decomposition of AlH$_{3}$(N(CH$_{3}$)$_{3}$)* to AlH$_{3}$* + N(CH$_{3}$)$_{3}$* on Ru(0001) with a preadsorbed F layer of 11.8 nm⁻², slab area 1.02 × 10⁻¹⁴ cm² per cell / harmonic transition-state theory on rev-vdW-DF2 (remark: this method missed its lab check on clean surfaces' barriers; any barrier to entering the layer is left out; only an estimate, as no saddle converged; may be too fast, as any rise to the separated fragments isn't counted) / decadic logarithm of the reactive sticking coefficient at 300 °C in the absence of blocking by the layer 0.0